Compound  Space group  Case  Method  Remark  Result
α-Al2O3  No. 167  Al_i center, net magnetization 0 μB (q = +1), 1 μB (q = 0), metastable geometry for q = +1  DD-r2SCAN  a lower electronic state was found; from an extrapolated curve; such values missed their lab check  relaxation energy (charge 0, from the geometry of charge +1) 2.62 eV; Huang Rhys factor (charge 0, from the geometry of charge +1) 45
m-HfO2  -  Ti_Hf–N_i, net magnetization 0 μB (q = -1), 1 μB (q = -2), metastable geometry for q = -1  HISS  one charge is never the lowest (negative U); such values missed their lab check  relaxation energy (charge -1, from the geometry of charge -2) 1.00 eV; Huang Rhys factor (charge -1, from the geometry of charge -2) 17; effective phonon energy (charge -1, along the -1/-2 configuration coordinate) 52 meV; relaxation energy (charge -2, from the geometry of charge -1) 1.05 eV; Huang Rhys factor (charge -2, from the geometry of charge -1) 19; effective phonon energy (charge -2, along the -1/-2 configuration coordinate) 50 meV
low quartz (SiO2)  -  Mg_Si–P_Si, total spin moment of 1 μB in the -2 charge state and 0 μB in the -3 charge state  HSE06  one charge is never the lowest (negative U); the pair isn't bound at some charges; an unsure charge correction; such values missed their lab check  relaxation energy (charge -2, from the geometry of charge -3) 2.91 eV; relaxation energy (charge -3, from the geometry of charge -2) 2.82 eV
Si  -  Sn_Si–F_i, net magnetization 1 μB (q = 0), 0 μB (q = -1), metastable geometry for q = 0  HSE06  one charge is never the lowest (negative U); such values missed their lab check  relaxation energy (charge 0, from the geometry of charge -1) 0.16 eV; Huang Rhys factor (charge 0, from the geometry of charge -1) 6.6; effective phonon energy (charge 0, along the 0/-1 configuration coordinate) 25 meV; relaxation energy (charge -1, from the geometry of charge 0) 0.19 eV; Huang Rhys factor (charge -1, from the geometry of charge 0) 7.3; effective phonon energy (charge -1, along the 0/-1 configuration coordinate) 26 meV
GaN  -  Si_Ga–V_Ga, total spin moment of 2 μB in the 0 charge state and 1 μB in the -1 charge state  HISS  the spin is unsure; such values missed their lab check  relaxation energy (charge 0, from the geometry of charge -1) 0.71 eV; Huang Rhys factor (charge 0, from the geometry of charge -1) 16; effective phonon energy (charge 0, along the 0/-1 configuration coordinate) 38 meV; relaxation energy (charge -1, from the geometry of charge 0) 0.74 eV; Huang Rhys factor (charge -1, from the geometry of charge 0) 16; effective phonon energy (charge -1, along the 0/-1 configuration coordinate) 41 meV